Computed values

Within r2SCAN meta-GGA, CrB-type ZrAl (remark: not checked against measurements) is found to have an AFS (sum of spin-up and spin-down) of 23.4 Å⁻², a mean Fermi velocity vF of 5.35 ×10⁵ m/s and a density of states at the Fermi level of 0.583 states/(eV atom).
rhombohedral Al5Mo [R-3c, #167] was studied in r2SCAN meta-GGA (remark: not checked against measurements), where its AFS (sum of spin-up and spin-down) equals 14.3 Å⁻², its mean Fermi velocity vF equals 6.88 ×10⁵ m/s and its density of states at the Fermi level equals 0.240 states/(eV atom).
Within RPBE, Nb2SnC MAX phase (remark: not checked against measurements) is found to have an AFS (sum of spin-up and spin-down) of 26.9 Å⁻², a mean Fermi velocity vF of 6.73 ×10⁵ m/s and a density of states at the Fermi level of 0.447 states/(eV atom).
Within HSE06 hybrid DFT, YNi4Si [Cmmm] (with the a axis shorter than b) (remark: not checked against measurements; this method has a lower state, which isn't used) is found to have an AFS (sum of spin-up and spin-down) of 25.7 Å⁻², a mean Fermi velocity vF of 6.07 ×10⁵ m/s and a density of states at the Fermi level of 0.393 states/(eV atom).
CrB-type TaB was studied in HSE06 hybrid DFT (remark: not checked against measurements), where its AFS (sum of spin-up and spin-down) equals 20.8 Å⁻², its mean Fermi velocity vF equals 8.72 ×10⁵ m/s and its density of states at the Fermi level equals 0.177 states/(eV atom).
Within HSE06 hybrid DFT, NiAs-type IrSn (remark: not checked against measurements) is found to have an AFS (sum of spin-up and spin-down) of 26.9 Å⁻², a mean Fermi velocity vF of 10.9 ×10⁵ m/s and a density of states at the Fermi level of 0.313 states/(eV atom).
hexagonal Li2Pt [P6/mmm, #191] was studied in RPBE (remark: not checked against measurements; the lattice has imaginary phonons at 295 K in one or more functionals), where its AFS (sum of spin-up and spin-down) equals 22.1 Å⁻², its mean Fermi velocity vF equals 9.03 ×10⁵ m/s and its density of states at the Fermi level equals 0.239 states/(eV atom).
Within r2SCAN meta-GGA, B27-TiB (remark: not checked against measurements) is found to have an AFS (sum of spin-up and spin-down) of 29.1 Å⁻², a mean Fermi velocity vF of 4.30 ×10⁵ m/s and a density of states at the Fermi level of 0.455 states/(eV atom).
tetragonal Mg [I4/mmm, #139] was studied in HSE06 hybrid DFT (remark: not checked against measurements; the lattice has imaginary phonons at 295 K in one or more functionals), where its AFS (sum of spin-up and spin-down) equals 39.0 Å⁻², its mean Fermi velocity vF equals 14.3 ×10⁵ m/s and its density of states at the Fermi level equals 0.401 states/(eV atom).
Within r²SCAN with spin–orbit coupling, ScNi2In [Fm-3m] (remark: not checked against measurements) is found to have an AFS (sum of spin-up and spin-down) of 33.2 Å⁻², a mean Fermi velocity vF of 5.38 ×10⁵ m/s and a density of states at the Fermi level of 0.586 states/(eV atom).
FeB-type TiSi [Pnma] was studied in DFT (PBEsol) (remark: not checked against measurements), where its AFS (sum of spin-up and spin-down) equals 10.2 Å⁻², its mean Fermi velocity vF equals 3.76 ×10⁵ m/s and its density of states at the Fermi level equals 0.252 states/(eV atom).
Within RPBE, LiPd [P-6m2] (remark: not checked against measurements) is found to have an AFS (sum of spin-up and spin-down) of 24.7 Å⁻², a mean Fermi velocity vF of 8.69 ×10⁵ m/s and a density of states at the Fermi level of 0.292 states/(eV atom).
Within r²SCAN with spin–orbit coupling, tetragonal Pt5AgSi [P4/mmm, #123] (remark: not checked against measurements) is found to have an AFS (sum of spin-up and spin-down) of 26.9 Å⁻², a mean Fermi velocity vF of 5.35 ×10⁵ m/s and a density of states at the Fermi level of 0.623 states/(eV atom).
hexagonal SrNi3Ge2 [P63/mmc, #194] was studied in r2SCAN meta-GGA (remark: not checked against measurements), where its AFS (sum of spin-up and spin-down) equals 23.1 Å⁻², its mean Fermi velocity vF equals 6.34 ×10⁵ m/s and its density of states at the Fermi level equals 0.432 states/(eV atom).
hexagonal AlB2 [P6/mmm, #191] was studied in r2SCAN meta-GGA (remark: not checked against measurements), where its AFS (sum of spin-up and spin-down) equals 33.4 Å⁻², its mean Fermi velocity vF equals 15.8 ×10⁵ m/s and its density of states at the Fermi level equals 0.117 states/(eV atom).
Within r²SCAN with spin–orbit coupling, tetragonal PtCd [P4/mmm, #123] (remark: not checked against measurements) is found to have an AFS (sum of spin-up and spin-down) of 26.1 Å⁻², a mean Fermi velocity vF of 11.4 ×10⁵ m/s and a density of states at the Fermi level of 0.265 states/(eV atom).
D022 Al3Ta [I4/mmm, #139] (Strukturbericht D0_22) was studied in r2SCAN meta-GGA (remark: not checked against measurements), where its AFS (sum of spin-up and spin-down) equals 5.21 Å⁻², its mean Fermi velocity vF equals 4.58 ×10⁵ m/s and its density of states at the Fermi level equals 0.180 states/(eV atom).
delta-Ni5Ga3 (cell chosen so that a < b) was studied in LAK (remark: not checked against measurements), where its AFS (sum of spin-up and spin-down) equals 23.1 Å⁻², its mean Fermi velocity vF equals 4.34 ×10⁵ m/s and its density of states at the Fermi level equals 0.466 states/(eV atom).
orthorhombic Cu3Ge (cell chosen so that a < b) was studied in TASK (remark: not checked against measurements), where its AFS (sum of spin-up and spin-down) equals 32.3 Å⁻², its mean Fermi velocity vF equals 10.3 ×10⁵ m/s and its density of states at the Fermi level equals 0.248 states/(eV atom).
Within TASK, CsCl-type RuSi [Pm-3m, #221] (remark: not checked against measurements) is found to have an AFS (sum of spin-up and spin-down) of 15.4 Å⁻², a mean Fermi velocity vF of 12.2 ×10⁵ m/s and a density of states at the Fermi level of 0.103 states/(eV atom).
Nb2AlC MAX phase [P63/mmc] was studied in r2SCAN meta-GGA (remark: not checked against measurements), where its AFS (sum of spin-up and spin-down) equals 22.9 Å⁻², its mean Fermi velocity vF equals 6.12 ×10⁵ m/s and its density of states at the Fermi level equals 0.394 states/(eV atom).
Within DFT (PBEsol), hexagonal HfBe2 [P6/mmm, #191] (remark: not checked against measurements; the lattice has imaginary phonons at 295 K in one or more functionals) is found to have an AFS (sum of spin-up and spin-down) of 33.4 Å⁻², a mean Fermi velocity vF of 5.08 ×10⁵ m/s and a density of states at the Fermi level of 0.535 states/(eV atom).
Re3B [Cmcm] was studied in RPBE (remark: not checked against measurements; the lattice has imaginary phonons at 295 K in one or more functionals), where its AFS (sum of spin-up and spin-down) equals 32.3 Å⁻², its mean Fermi velocity vF equals 4.81 ×10⁵ m/s and its density of states at the Fermi level equals 0.602 states/(eV atom).
Ru2B3 [P63/mmc] was studied in TASK (remark: not checked against measurements), where its AFS (sum of spin-up and spin-down) equals 20.9 Å⁻², its mean Fermi velocity vF equals 7.65 ×10⁵ m/s and its density of states at the Fermi level equals 0.179 states/(eV atom).
cubic MgIn3 [Pm-3m, #221] was studied in LAK (remark: not checked against measurements), where its AFS (sum of spin-up and spin-down) equals 32.4 Å⁻², its mean Fermi velocity vF equals 15.5 ×10⁵ m/s and its density of states at the Fermi level equals 0.325 states/(eV atom).
cubic Laves phase Al2Lu was studied in r²SCAN with spin–orbit coupling (remark: not checked against measurements), where its AFS (sum of spin-up and spin-down) equals 21.4 Å⁻², its mean Fermi velocity vF equals 5.42 ×10⁵ m/s and its density of states at the Fermi level equals 0.559 states/(eV atom).
cubic LiIrAl2 [Fm-3m, #225] was studied in r²SCAN with spin–orbit coupling (remark: not checked against measurements), where its AFS (sum of spin-up and spin-down) equals 34.3 Å⁻², its mean Fermi velocity vF equals 8.48 ×10⁵ m/s and its density of states at the Fermi level equals 0.376 states/(eV atom).
tetragonal Pt2Si [I4/mmm, #139] was studied in HSE06 hybrid DFT (remark: not checked against measurements), where its AFS (sum of spin-up and spin-down) equals 27.9 Å⁻², its mean Fermi velocity vF equals 13.6 ×10⁵ m/s and its density of states at the Fermi level equals 0.205 states/(eV atom).
Rh [Fm-3m] was studied in r²SCAN (VASP) (remark: not checked against measurements), where its AFS (sum of spin-up and spin-down) equals 93.9 Å⁻², its mean Fermi velocity vF equals 6.94 ×10⁵ m/s and its density of states at the Fermi level equals 1.22 states/(eV atom).
Within LAK, auricupride (Cu3Au) (remark: not checked against measurements) is found to have an AFS (sum of spin-up and spin-down) of 34.2 Å⁻², a mean Fermi velocity vF of 11.1 ×10⁵ m/s and a density of states at the Fermi level of 0.265 states/(eV atom).
Heusler Ni2HfAl was studied in r²SCAN with spin–orbit coupling (remark: not checked against measurements), where its AFS (sum of spin-up and spin-down) equals 31.0 Å⁻², its mean Fermi velocity vF equals 4.31 ×10⁵ m/s and its density of states at the Fermi level equals 0.663 states/(eV atom).
Within TASK, tetragonal CaCo2Si2 [I4/mmm, #139] (remark: not checked against measurements) is found to have an AFS (sum of spin-up and spin-down) of 19.2 Å⁻², a mean Fermi velocity vF of 5.87 ×10⁵ m/s and a density of states at the Fermi level of 0.314 states/(eV atom).